Within RPBE, the N_B–B_N center in hexagonal boron nitride (lattice fixed at experiment, defect charge 0, C1 symmetry slightly distorted from Cs) is found to have a bond length B-N (the shortest at the defect, 96-site cell, one k-point) of 1.346 Å.